DFT results

compound; symmetry; system; method; remark; result
vanadium silicide (VSi₂); P6₂22; O at an interstitial site (Oᵢ), under 1 bar of O2, if no compound forms; r2SCAN+rVV10 on rescaled r2SCAN geometries; not checked against measurements; "log10 of the equilibrium concentration of dissolved O in atoms per host atom at 100 °C -6.4; log10 of the equilibrium concentration of dissolved O in atoms per host atom at 400 °C -5.6; log10 of the equilibrium concentration of dissolved O in atoms per host atom at 800 °C -5.1"
rhombohedral BaTiO3; R3m; vanadium (V, which isn't a vacancy) on Ti's site; r2SCAN meta-GGA; -; "QTAIM charge of the V atom with the defect in the +1 charge state 2.32 e; QTAIM charge of the V atom with the defect in the 0 charge state 2.16 e; QTAIM charge of the V atom with the defect in the -1 charge state 1.95 e; QTAIM charge of the V atom with the defect in the -2 charge state 1.76 e"
OH-terminated amorphous InGaZnO₄ (6.9 OH nm⁻²); -; "band of the bend of NH bonded to C and Si (the lower in wavenumber of 2 such; one mode per cell) at the reacting site before the step O-H* + O-SiH2(NHtBu)* → (O)2SiH2* + tBuNH2 (earlier: SiH2(NHtBu)2 binds at O-H and loses NHtBu as tBuNH2), 1.2 nm² cell"; r2SCAN+rVV10; "not checked against measurements; one small patch, and a learned potential made the glass"; integrated IR absorption intensity per cell, polarised along the surface normal 0.0 km/mol
Q³ α-cristobalite SiO₂(101) surface (4.9 SiOH nm⁻²); -; band of the symmetric C-H stretch of CH3 bonded to Al (2 modes per cell) at the reacting site after the step Hf-O-H* + AlMe3 → Hf-O-AlMe2* + CH4 (earlier: HfCl4 binds at O-H and loses Cl as HCl, then H2O replaces the grafted group's Cl with OH, releasing HCl (three times)), 1.6 nm² cell; r2SCAN+rVV10; "not checked against measurements; the product may have lower forms"; integrated IR absorption intensity per cell, polarised along the surface normal 13 km/mol
gaseous PH2(hmds); -; name: (bis(trimethylsilyl)amino)phosphine; ωB97M-V//ωB97X-D3(BJ); "not checked against measurements; the ion is at best metastable"; "adiabatic electron affinity for forming the anion as weakly bound fragments -0.43 eV; negative-ion vertical detachment energy (ion made up of loosely held fragments) 2.24 eV"
antipolar orthorhombic Pbca HfO₂ with a gadolinium cation fraction of 6.25% and a compensating oxygen-vacancy concentration of 1.56% of O sites; -; clamped to the polar phase's (001) plane at +1% biaxial strain, in its own lowest orientation, one quasi-random Hf30Gd2O63 cell; DFT-LDA; not checked against measurements; total energy relative to the ferroelectric orthorhombic (Pca2_1) film -15.1 meV per formula unit
amorphous Ga-Zn oxide (Ga:Zn = 1:1); -; "O atom (bonded to 4 Zn; 3.12 Å from the defect) at interstitial H (charge +1; as a hydroxyl; nearest metals Zn at 2.3 Å, Zn at 2.3 Å, Ga at 2.4 Å, Zn at 2.5 Å and Ga at 3.0 Å)"; HSE06 on r2SCAN geometries; "such values missed their lab check; a learned potential made the glass"; electric quadrupole coupling constant C_Q of the O-17 nucleus -1.21 MHz
h-BN-like bulk ZnO (layers kept flat) with 4.17% of the cations replaced by Li and 2.08% of the O atoms removed for charge compensation; -; stress-free, one quasi-random Zn46Li2O47 cell; r2SCAN meta-GGA; the same calculation in HSE06 missed its lab check; calculated band-gap energy (counting any defect levels) 1.32 eV
a-InGaZnO (In:Ga:Zn = 1:4:1); -; Ga atom (bonded to 4 O at 1.82 to 1.88 Å) (the 3rd highest in coupling of 3 such), defect-free, quenched sample 3; r2SCAN meta-GGA; "such values missed their lab check; a learned potential made the glass"; "quadrupole interaction constant C_Q of the ⁷¹Ga nucleus 11.9 MHz; asymmetry ηQ of the quadrupole coupling tensor 0.89"
hafnium zirconium oxide (HfZrO₄); Pc; Si replacing Hf paired with W replacing Hf (Si_Hf–W_Hf), polar orthorhombic phase, Hf and Zr in alternate (001) planes, charge +2, C1 symmetry, local vibrational mode: the 2nd highest of 3 found about its light atoms, mainly a stretch of O-Si; RPBE at r2SCAN's lattice; its lab check passed, but had no case like this; ω_harm (96-site cell, 1 k-point) 866 cm⁻¹
otherwise clean InSb(110) surface; -; "reaction PH3(g) + Cl* → PH2* + HCl(g) (exchange with a surface group; the molecule's H atom bonds to the surface group's Cl atom, and the rest of the molecule stays on the surface) at a surface In atom, a neighbouring Sb bears H, 1.80 nm² cell"; ωB97M-V//r2SCAN+rVV10; not checked against measurements; "adsorption energy before reaction (negative if bound) -0.86 eV; energy of reaction between isolated reactants and isolated products 1.04 eV; energy change from the separated reactants to the separated products, at the energetically preferred site found 0.76 eV; energy change from separated reactants to products still adsorbed on the surface 0.57 eV; desorption energy of the gas-phase product 0.47 eV"
4H-silicon carbide; P6₃mc, #186; Mn replacing C, polytype 4H, k site, charge state +1, 2 unpaired e⁻, off-site relaxation to Mn_i-V_C-like configuration; HSE06 (partly with r2SCAN force constants) + T-matrix; "not checked against measurements; the defect's scattering is probably a little low; a charged defect's resonance can depend on the cell's size; leaves out scattering by the defect's spin or reorientation; from a small supercell, whose images affect the defect strongly"; frequency of the lowest phonon-scattering resonance, sharp or broad, determined from scattering phase shifts 4.7 THz
Co-Al compound CoAl; Pm3̄m; in hydrostatic tension; RPBE; -; "stress under hydrostatic tension at 12% mean linear strain 27.3 GPa; stress under hydrostatic tension at 14% mean linear strain 28.0 GPa; stress under hydrostatic tension at 16% mean linear strain 28.2 GPa; stress under hydrostatic tension at 18% mean linear strain 27.9 GPa; stress under hydrostatic tension at 20% mean linear strain 27.3 GPa"
cyclo[C(CH3)(SiCl3)CHCHCHCH] adsorbed on Si-terminated ZrSi2(021) (axes c < a < b); -; -; detailed balance with unit sticking on optB88-vdW//rev-vdW-DF2; the same calculation in rev-vdW-DF2 missed its lab check on binding energies; "log₁₀ of the desorption rate coefficient in s⁻¹ at 200 °C 6.6; log₁₀ of the desorption rate coefficient in s⁻¹ at 300 °C 8.7; log₁₀ of the desorption rate coefficient in s⁻¹ at 400 °C 10.2"
one Ar atom on free-standing graphene with a trivacancy; -; at the transition state for passing through; r2SCAN+rVV10; -; "vertical distance from the central plane of the sheet 0.00 Å; lateral dist. to defect center 0.14 Å; Ar Bader charge 0.15 e; shortest distance between the guest Ar and the C atoms of the sheet 1.69 Å; average in-plane displacement of the opening's nearest atoms away from the guest 0.22 Å; max. atomic displacement (sheet) 0.22 Å"
Si(OH)₃-OAs(OH)₂ + H₂F₃⁻ reaction in water (Si–O cleavage, cluster model of arsenic-doped oxide); -; 3 further explicit waters, etchant at 1 mol/L, associative path; ωB97M-V/SMD//B3LYP-D4; this method missed its lab check; "relative Gibbs energy of the pre-reactive complex (25 °C, separated reactants as zero) 3.4 kJ mol⁻¹; relative Gibbs energy of TS1 (Si-F bond forming and H transfer, 25 °C, separated reactants taken as zero) 51.4 kJ mol⁻¹; ΔG(INT1, adduct) at 25 °C relative to separated reactants 34.0 kJ mol⁻¹; Gibbs energy ΔG of transition state 2 (transfer of hydrogen) relative to the infinitely separated reactants at 25 °C 41.2 kJ mol⁻¹; ΔG(IM2) relative to isolated reactants (adduct, T = 25 °C) 17.2 kJ mol⁻¹; Gibbs free energy of the product complex relative to the separated reactants at 25 °C -4.9 kJ mol⁻¹"
TiC; Fm-3m; dissolved Cd, rich limits set by the pure elements or spontaneous vacancies, ignoring other compounds; PBEsol on r2SCAN geometries; the same calculation in r2SCAN missed its lab check; "Q (V_C mechanism, equilibrium, Ti-rich, from the most stable site) 2.97 eV; activation energy for C-vacancy-mediated diffusion at equilibrium under C-rich conditions, referenced to the most stable site 3.64 eV"
regular Si–O bond near the a-SiO₂/β-Ga₂O₃(2̄01) interface; -; 1.7 Å into the amorphous SiO2 from interface 1, total charge 0, reaction: Si-O + a free H atom → Si• + H-O; RPBE; "one path at one site in one model; the bonds that change differ from those named; an end point may not be fully relaxed; the path dips below its start; the reactants have a lower arrangement; not checked against measurements"; initial-state energy relative to the neutral site and a free H atom 0.61 eV
the aqueous cleavage of the B-O bond of [BF3-OSiH3]⁻ (a cluster model of borosilicate glass) by water (helped by H3PO4); -; 3 further explicit waters, etchant at 1 mol/L, direct path with no adduct; ωB97M-V/SMD//B3LYP-D4; this method missed its lab check; "electronic energy of the reactant complex relative to the isolated reactants -43.8 kJ mol⁻¹; electronic energy of the transition state relative to the separated reactants (B-O forms, B-O breaks and H transfer) 71.4 kJ/mol; electronic energy of the post-reactive complex measured from the reactants at infinite separation -36.2 kJ mol⁻¹"
SiO₂/GaN(11̄00) stack; -; "Ga atom (bonded to 1 O at 1.81 Å and 3 N at 1.85 to 2.00 Å; 1.8 Å from the defect's centre; 0.8 Å into the GaN from the interface) at an N dangling bond (backed by three Ga) (charge -1; 0.8 Å into the GaN from the interface) in a stack"; r2SCAN ΔSCF on HSE06 geometries; "atoms' shifts narrowly missed their lab check; one small model of the interface"; Ga 2p chemical shift relative to the same atom in the absence of the defect -1.13 eV
cubic InP; F4̄3m; Si replacing In paired with H at an interstitial site (Si_In–Hᵢ), charge +1, spin 1/2, about C3v symmetry, nucleus: P with 1 H at 1.58 Å and 3 In at 2.55 Å, with the most spin; DD-PBE0 on HSE06 geometries; "this charge is never the stable one; the isotropic part lacks core polarization"; "³¹P Fermi contact hyperfine constant 303 MHz; anisotropic part of the ³¹P hyperfine tensor, (A∥ − a_iso)/2 120 MHz"
amorphous In-Zn oxide (In:Zn = 5:1); -; In atom (bonded to 6 O at 2.08 to 2.55 Å), defect-free, quenched sample 4; r2SCAN meta-GGA; "such values missed their lab check, which had only other elements; a learned potential made the glass"; "¹¹⁵In NQCC (C_Q) -202 MHz; asymmetry ηQ of the quadrupole coupling tensor 0.65"
HF-mediated Zr–O bond scission in the ZrO₂ model cluster Zr(OH)F₂-OZr(OH)₃ in water; -; 3 further explicit waters, etchant at 1 mol/L, a path on which the metal first binds the new group; ωB97M-V/C-PCM//B3LYP-D4; "this method missed its lab check; includes the metal's uptake of water; the metal may hold too few waters; forms with a further bridge, which can be much lower, were left out"; "relative Gibbs energy of the pre-reactive complex (25 °C, separated reactants as zero) -120.6 kJ mol⁻¹; relative Gibbs energy of TS1 (Zr-F bond forming and H transfer, 25 °C, separated reactants taken as zero) -114.0 kJ mol⁻¹; Gibbs free energy at 25 °C of intermediate Int1 (after the metal binds a new ligand other than water, before bond cleavage) referenced to the infinitely separated reactants -198.2 kJ mol⁻¹; Gibbs energy ΔG of transition state 2 (transfer of hydrogen) relative to the infinitely separated reactants at 25 °C -145.8 kJ mol⁻¹; ΔG of the second intermediate vs. separated reactants (bond intact, new ligand other than H2O on the metal, 25 °C) -196.7 kJ mol⁻¹; ΔG(separated reactants → Zr-O cleavage TS3) at 25 °C -133.3 kJ mol⁻¹"
a-In-Ga-O (cation ratio In:Ga = 1:5); -; "O atom (bonded to 1 In and 2 Ga; 3.10 Å from the defect) at an O vacancy (charge 0; the missing O was bonded to 3 Ga; nearest metals Ga at 1.7 Å, Ga at 2.2 Å, Ga at 2.2 Å, Ga at 3.4 Å and Ga at 3.5 Å)"; HSE06 on r2SCAN geometries; "such values missed their lab check; a learned potential made the glass; includes a lasting rearrangement of the glass"; electric quadrupole coupling constant C_Q of the O-17 nucleus 3.65 MHz
(001)-oriented anatase TiO₂ after surface hydroxylation (4.7 × 10¹⁴ terminal OH groups/cm²); -; "Ti atom (in Br2Ti; bonded to 2 Br, and to 2 O of the surface) of the adsorbed product of the step O-H* + O-TiBr3* → (O)2TiBr2* + HBr (earlier: TiBr4 binds at O-H and loses Br as HBr), coverage 0.78 per nm²"; r2SCAN on r2SCAN+rVV10 geometries; "the real surface's full reconstruction is left out; the product may have lower forms"; "Bader charge on Ti in the ground state 2.07 e; Ti Bader charge (core-hole state, incl. hole charge) 1.82 e; ΔN_Bader of the adsorbate (core-hole state minus ground state, overestimates charge transfer) 0.64"
a-In-Zn-O (cation ratio In:Zn = 1:5); -; "12 O atoms (those within 4 Å of the defect) at an O vacancy (charge +2; the missing O was bonded to 3 In and 1 Zn; nearest metals In at 2.3 Å, In at 2.4 Å, In at 2.7 Å, Zn at 2.8 Å and Zn at 3.2 Å)"; r2SCAN meta-GGA; "not checked against measurements; a learned potential made the glass; without the cell's charged background, about 0.2 eV higher per unit of positive charge"; average defect-induced change in the initial-state O 1s binding energy of the same atoms 0.22 eV
initially bare Al(111), then modified (added O: 14.5 per nm²); -; recoil ejection of O from the surface, kick along the outward normal to the O atom, which has 3 O-Al bonds to the surface and is outermost, 0.83 nm² cell at 0 K; r2SCAN molecular dynamics; "this method missed its lab check on differences between elements' cohesive energies; from the kinematics of one elastic head-on hit from behind, so not a sputtering threshold"; "minimum He ion energy needed to transfer the threshold recoil energy 17.0 eV; minimum Ne ion energy needed to transfer the threshold recoil energy 11.0 eV; minimum Ar ion energy needed to transfer the threshold recoil energy 13.3 eV; minimum Kr ion energy needed to transfer the threshold recoil energy 20.2 eV; minimum Xe ion energy needed to transfer the threshold recoil energy 28.1 eV; electron beam energy at the knock-on threshold 74.1 keV"
RuAl; Pm-3m; Rh on Ru's site; optB86b-vdW on r2SCAN geometries; not checked against measurements; heat of solution of rhodium (references: bulk Rh and bulk Ru) -1.02 eV
a-In-Ga-O (cation ratio In:Ga = 1:1); -; "O atom (bonded to 3 In and 1 Ga; 3.13 Å from the defect) at an O vacancy holding one H (charge +1; as H on metal; the missing O was bonded to 2 In and 1 Ga; nearest metals Ga at 1.7 Å, In at 2.2 Å, In at 2.3 Å, In at 3.6 Å and In at 3.7 Å)"; HSE06 on r2SCAN geometries; "such values missed their lab check; a learned potential made the glass"; electric quadrupole coupling constant C_Q of the O-17 nucleus 1.46 MHz
O vacancy near the interface of orthorhombic HfO₂(100) on amorphous Al₂O₃; -; 2.1 Å into the orthorhombic HfO2 from interface 2, at a site bonded to 3 Hf; HSE06 hybrid DFT; "one site in one model; a metastable level; this method missed its lab check; includes rebonding"; "frozen-geometry -1 → -2 transition level above the valence-band top of orthorhombic HfO₂ 6.11 eV; relaxation energy after the vertical transition from charge -1 to -2 0.98 eV; frozen-geometry -2 → -1 transition level above the valence-band top of orthorhombic HfO₂ 4.21 eV; relaxation energy after the vertical transition from charge -2 to -1 0.92 eV; mass-weighted structural difference between the equilibrium geometries in charge states -1 and -2 6.4 amu^½ Å"
near-interface hydrogen interstitial in a-SiO₂/ML-MoS₂; -; 7.7 Å into the amorphous SiO2 from interface 2, bonded to 1 O at charge +1, bonded to 1 Si at charge -1; HSE06+D3(BJ); "one site in one model; a metastable level; this method missed its lab check; includes rebonding"; mass-weighted structural difference between the equilibrium geometries in charge states 0 and -1 7.9 amu^½ Å
w-AlN; -; Be replacing Al paired with Si replacing Al (Be_Al–Si_Al), charge +1, spin 1/2, about Cs symmetry, nucleus: N with 4 Al at 1.89 Å, 2.89 Å from the atom with the most spin; PBEsol on HSE06 geometries; -; "isotropic part of the nitrogen-14 hyperfine tensor 2.38 MHz; ¹⁴N anisotropic hyperfine constant b (A∥ = a + 2b) 3.10 MHz; ¹⁴N nuclear quadrupole coupling constant 0.30 MHz; spin-up minus spin-down electron count in the atom's Voronoi cell 0.058 electrons"